Computed values

Crystal, Symmetry, Case, Method, Remark, Result
bond cleavage in gaseous MoOBr⁻ yielding MoO⁻ and a neutral Br atom, -, -, ωB97M-V//ωB97X-D3(BJ), not checked against measurements; a ground state's spin is unsure, dissociation energy at 0 K 4.41 eV
SiBr2Cl adsorbate on (021)-oriented C49 TiSi2 terminated by its Si plane (lattice constants a < c < b), -, -, RPBE//rev-vdW-DF2, "the same calculation in rev-vdW-DF2 missed its lab check; some starts fell apart, so it may be short-lived", "formation energy (against HCl(g), SiH4(g), HBr(g) and H2(g)) -2.09 eV"
"one Al atom on free-standing monolayer 1T-PtS2 with two S vacancies, one in each face and as close as they can be", -, -, r²SCAN+rVV10, this method missed its lab check; the empty opening is metastable; a lower state that displaces an atom of the sheet isn't counted, "binding energy (at its deepest site, against the free atom, positive if bound) 5.36 eV; energy relative to bulk Al (at its deepest site) -1.63 eV; energy relative to an adatom on the pristine sheet (at its deepest site) -3.52 eV"
HfZrO4, "Pc, monoclinic", "Vac_O–Al_Zr pair, polar orthorhombic phase, Hf and Zr in alternate (001) planes, charge -1, on the O site with 2 Hf at 2.12 to 2.24 Å and 2 Zr at 2.15 to 2.26 Å, atom: Al with 6 O at 1.90 to 2.13 Å, part of the defect", r²SCAN ΔSCF, "such values missed their lab check, which had only other elements", core-level Al 2p binding-energy shift (relative to Al on Hf's site at charge -1) -0.25 eV; initial-state part of the Al 2p shift (relative to Al on Hf's site at charge -1) -0.27 eV; final-state (screening) part of the Al 2p shift (relative to Al on Hf's site at charge -1) 0.02 eV
"dissociative electron ionisation of an isolated TiFCl molecule into TiF⁺, atomic chlorine and 2 outgoing electrons", -, -, PBE0-D3(BJ)//ωB97X-D3(BJ), not checked against measurements, thermochemical threshold energy at 0 K 11.89 eV
formation of [Zn(C4H4NO2)(H2O)5]⁺ from [Zn(H2O)6]²⁺ and C4H4NO2⁻ with release of H2O in aqueous solution, -, "ligand, in any protonation state: succinimidate", ωB97M-V/SMD//B3LYP-D4 with 12 explicit outer waters plus a DLPNO-CCSD(T) correction found without them, the same calculation in ωB97M-V/SMD missed its lab check; the method's mean absolute error on like measurements is 2.3 log units; a structure keeps a stray imaginary mode, log10 of the binding constant at 25 °C 4.5
α-cristobalite SiO2(101) with 4.9 single silanols per nm², -, "band of the antisymmetric Si-O stretch of O bonded to C and Si (mixed with the skeletal bend at Si bonded to C and three O; one mode per cell) at the reacting site after the step O-H* + SiPh(OMe)3 → O-SiPh(OMe)2* + MeOH, 1.6 nm² cell", DFT (PBEsol), such values missed their lab check in r2SCAN+rVV10; the product may have lower forms, harmonic wavenumber 781 cm-1
N2 on the Si-terminated (10-12) surface of TaSi2, -, -, rev-vdW-DF2, -, zero-point energy change on adsorption 0.06 eV; net Bader charge on the adsorbate -0.29 e; work function change on adsorption (one adsorbate per 1.53 nm²) -0.03 eV; highest harmonic wavenumber of the adsorbate 2127 cm-1
alpha-SnO, "P4/nmm, tetragonal", "point defect Vac_Sn, charge -2, atom: Sn with 4 O at 2.12 to 2.33 Å, 3.5 Å from the defect", PBEsol ΔSCF on r²SCAN geometries, "such values missed their lab check, which had only other elements", core-level Sn 3d binding-energy shift (relative to the perfect crystal) -0.60 eV
layer of adsorbed C2H5 on aluminum-terminated RuAl (100), -, 1.07 nm² cell, optB88-vdW//rev-vdW-DF2, not checked against measurements, "mean formation energy per adsorbate (8.4 per nm², against CH4(g) and H2(g)) 1.24 eV; mean formation energy per adsorbate (9.3 per nm², against CH4(g) and H2(g)) 1.49 eV"
Chevrel phase InMo6S8, -, r2SCAN structure, r²SCAN + Boltzmann transport with a constant relaxation time, this method missed its lab check on Hall coefficients for a constant mean free path; the mean Hall coefficient's sign depends on the scattering that is assumed, ordinary weak-field Hall coefficient at 295 K (negative if electron-like) (field along a) -3.84 ×10⁻¹⁰ m³/C; ordinary weak-field Hall coefficient at 295 K (negative if electron-like) (field along c) -1.13 ×10⁻¹⁰ m³/C; ordinary weak-field Hall coefficient at 295 K (negative if electron-like) (averaged over directions) -2.94 ×10⁻¹⁰ m³/C
Cu substituting for Si at the Σ13 (510)[001] symmetric tilt grain boundary in diamond-cubic Si, -, "substituting for Si 1.7 Å from the boundary plane, charge 0, one solute atom per 1.51 nm²", r2SCAN meta-GGA, not checked against measurements, segregation energy from a substitutional site in bulk Si (negative if bound) -0.54 eV